Computed values

## the reaction CH3CCH3* → CH3CCH2* + H* on W(110)
harmonic transition-state theory on RPBE//rev-vdW-DF2 results
log10(kf/s⁻¹) at 200 °C: 13.0
log10(kf/s⁻¹) at 300 °C: 13.1
log10(kf/s⁻¹) at 400 °C: 13.1
lg(k_rev/s⁻¹) at 300 °C, site-normalised, unit coverages: 2.2

## elementary step cyclo[C(CHCH3)CHCHCHCH]* ⟶ CH3CHC(CH)CHCHCH* on the Si-terminated (111) facet of CoSi2
harmonic transition-state theory on RPBE//rev-vdW-DF2 results
log10(kf/s⁻¹) at 200 °C: 1.7
log10(kf/s⁻¹) at 300 °C: 3.6
log10(kf/s⁻¹) at 400 °C: 4.9
base-10 logarithm of the reverse reaction rate constant in s⁻¹ at 300 °C: 7.1
log10 of the fraction of gas-phase collisions with the surface that lead to reaction at 300 °C: -13.7

## Al(CH3)3_ads + MoO2F2_ads → Al(CH3)3F_ads + MoO2F_ads over Mo(110)
harmonic transition-state theory on optB88-vdW//rev-vdW-DF2 results
remark: the same calculation in rev-vdW-DF2 missed its lab check on barriers; only an estimate, as no saddle converged; further bonds break past the saddle
lg(kf/s⁻¹) at 200 °C, site-normalised, unit coverages: 8.7
lg(kf/s⁻¹) at 300 °C, site-normalised, unit coverages: 9.5
lg(kf/s⁻¹) at 400 °C, site-normalised, unit coverages: 10.1
lg(k_rev/s⁻¹) at 300 °C, site-normalised, unit coverages: 7.1

## amidine formation on Ru(0001) via Me-amd(ad) + HCOOH(ad) → HMe-amd(ad) + HCOO(ad), HMe-amd: N,N'-dimethylacetamidine, Me-amd: N,N'-dimethylacetamidinate
harmonic transition-state theory on rev-vdW-DF2 results
remark: this method missed its lab check on barriers
lg(kf/s⁻¹) at 200 °C, site-normalised, unit coverages: 10.2
lg(kf/s⁻¹) at 300 °C, site-normalised, unit coverages: 10.3
lg(kf/s⁻¹) at 400 °C, site-normalised, unit coverages: 10.4
lg(k_rev/s⁻¹) at 300 °C, site-normalised, unit coverages: 6.2

## elementary step hfac* + CH3CH2OH* → H(hfac)* + CH3CH2O* over Ir(111), Hhfac: hexafluoroacetylacetone (enol), hfac: hexafluoroacetylacetonate
harmonic transition-state theory on r²SCAN+rVV10//rev-vdW-DF2 results
remark: the same calculation in rev-vdW-DF2 missed its lab check on barriers; a lower minimum lies just before the saddle
lg(kf/s⁻¹) at 200 °C, site-normalised, unit coverages: 11.7
lg(kf/s⁻¹) at 300 °C, site-normalised, unit coverages: 11.7
lg(kf/s⁻¹) at 400 °C, site-normalised, unit coverages: 11.7

## Ta(CH3CH(CH2)CH3)F4* → TaF4* + CH3CH(CH2)CH3* on the Al-terminated Al3Ta(110) surface
harmonic transition-state theory on r²SCAN+rVV10//rev-vdW-DF2 results
remark: the same calculation in rev-vdW-DF2 missed its lab check on barriers; the barrier may be too low, as DFT didn't follow the whole path
log10(kf/s⁻¹) at 200 °C: 5.7
log10(kf/s⁻¹) at 300 °C: 7.0
log10(kf/s⁻¹) at 400 °C: 7.9
lg(k_rev/s⁻¹) at 300 °C, site-normalised, unit coverages: 5.9

## the reaction SiH3CH2CHCH2* → SiH2CH2CHCH2* + H* on Ni-terminated δ-Ni2Si(100) (axes b < a < c)
harmonic transition-state theory on rev-vdW-DF2 results
remark: this method missed its lab check on barriers; it probably has a faster way to split
log10(kf/s⁻¹) at 200 °C: 13.0
log10(kf/s⁻¹) at 300 °C: 13.1
log10(kf/s⁻¹) at 400 °C: 13.1
lg(k_rev/s⁻¹) at 300 °C, site-normalised, unit coverages: 10.7
log10 of the fraction of gas-phase collisions with the surface that lead to reaction at 300 °C: 0.0

## SiBrCl2(ads) → SiBrCl(ads) + Cl(ads) on C54-TiSi2(131) (Si/Ti termination, a < b < c)
harmonic transition-state theory on r²SCAN+rVV10//rev-vdW-DF2 results
remark: the same calculation in rev-vdW-DF2 missed its lab check on barriers
log10(kf/s⁻¹) at 200 °C: 10.2
log10(kf/s⁻¹) at 300 °C: 10.6
log10(kf/s⁻¹) at 400 °C: 10.9
lg(k_rev/s⁻¹) at 300 °C, site-normalised, unit coverages: -1.4

## the reaction AlH2(dmap)* → AlH2* + dmap* on Al/Ni-terminated NiAl(110), dmap: 1-dimethylamino-2-propoxide
harmonic transition-state theory on RPBE//rev-vdW-DF2 results
remark: only an estimate, as no saddle converged
log10(kf/s⁻¹) at 200 °C: -3.6
log10(kf/s⁻¹) at 300 °C: -0.7
log10(kf/s⁻¹) at 400 °C: 1.4
lg(k_rev/s⁻¹) at 300 °C, site-normalised, unit coverages: 7.6
log10 of the fraction of gas-phase collisions with the surface that lead to reaction at 300 °C: -11.4

## the reaction Hacac* → acac* + H* on Co(0001), Hacac: acetylacetone (enol), acac: acetylacetonate
harmonic transition-state theory on r²SCAN+rVV10//rev-vdW-DF2 results
remark: the same calculation in rev-vdW-DF2 missed its lab check on barriers
log10(kf/s⁻¹) at 200 °C: 6.8
log10(kf/s⁻¹) at 300 °C: 8.0
log10(kf/s⁻¹) at 400 °C: 8.8
lg(k_rev/s⁻¹) at 300 °C, site-normalised, unit coverages: -1.2
log10 of the fraction of gas-phase collisions with the surface that lead to reaction at 300 °C: -0.2

## the reaction Rh(acac)(CO)2* → Rh(CO)2* + acac* on Si-terminated MnP-type RhSi(011) (axes b < a < c), acac: acetylacetonate
harmonic transition-state theory on optB88-vdW//rev-vdW-DF2 results
remark: the same calculation in rev-vdW-DF2 missed its lab check on barriers
log10(kf/s⁻¹) at 200 °C: 12.2
log10(kf/s⁻¹) at 300 °C: 12.3
log10(kf/s⁻¹) at 400 °C: 12.4
lg(k_rev/s⁻¹) at 300 °C, site-normalised, unit coverages: 6.0
log10 of the fraction of gas-phase collisions with the surface that lead to reaction at 300 °C: 0.0

## CH3CO* → CH2CO* + H* on Ni(111)
harmonic transition-state theory on r²SCAN+rVV10//rev-vdW-DF2 results
remark: the same calculation in rev-vdW-DF2 missed its lab check on barriers
log10(kf/s⁻¹) at 200 °C: 5.7
log10(kf/s⁻¹) at 300 °C: 6.8
log10(kf/s⁻¹) at 400 °C: 7.7
lg(k_rev/s⁻¹) at 300 °C, site-normalised, unit coverages: 7.0

## reaction Al(acac)Cl* → Al(acac)* + Cl* on Al-terminated θ-CuAl2(001), acac: acetylacetonate
harmonic transition-state theory on optB88-vdW//rev-vdW-DF2 results
remark: the same calculation in rev-vdW-DF2 missed its lab check on barriers; the surface itself rearranges
log10(kf/s⁻¹) at 200 °C: 2.5
log10(kf/s⁻¹) at 300 °C: 4.4
log10(kf/s⁻¹) at 400 °C: 5.7
lg(k_rev/s⁻¹) at 300 °C, site-normalised, unit coverages: 10.2

## RhH(CO)4(ads) → RhH(CO)3(ads) + CO(ads) on Rh(111)
harmonic transition-state theory on rev-vdW-DF2 results
remark: this method missed its lab check on barriers; a bond is so stretched that an adsorbate may be little more than its pieces; the barrier may be far too high, as the path may not begin at the reactant's lowest pose; it probably has a faster way to split
log10(kf/s⁻¹) at 200 °C: 8.8
log10(kf/s⁻¹) at 300 °C: 9.4
log10(kf/s⁻¹) at 400 °C: 9.9

## *Si3H8 → *SiH3SiH2SiH2 + *H on t-WSi2(112) (tetragonal phase, Si-terminated)
harmonic transition-state theory on optB88-vdW//rev-vdW-DF2 results
remark: the same calculation in rev-vdW-DF2 missed its lab check on barriers
log10(kf/s⁻¹) at 200 °C: 8.6
log10(kf/s⁻¹) at 300 °C: 9.1
log10(kf/s⁻¹) at 400 °C: 9.5
lg(k_rev/s⁻¹) at 300 °C, site-normalised, unit coverages: -0.7
log10 of the fraction of gas-phase collisions with the surface that lead to reaction at 300 °C: -2.1

## RhCl(CO)2* + AlH3* → AlH3Cl* + Rh(CO)2* on RhAl(110) (Al/Rh termination)
harmonic transition-state theory on RPBE//rev-vdW-DF2 results
remark: further bonds break past the saddle
lg(kf/s⁻¹) at 200 °C, site-normalised, unit coverages: 5.1
lg(kf/s⁻¹) at 300 °C, site-normalised, unit coverages: 6.4
lg(kf/s⁻¹) at 400 °C, site-normalised, unit coverages: 7.4
lg(k_rev/s⁻¹) at 300 °C, site-normalised, unit coverages: -2.7